Computed values

Crystal & Space group & Case & Theory & Average linear CTE (300–1200 K, MD with a universal MLIP) [ppm/°C] \\
\hline
ordered Sr0.5Ca0.5P & #189 & temperature: 1200 & PET-MAD, by classical dynamics & 15.0 \\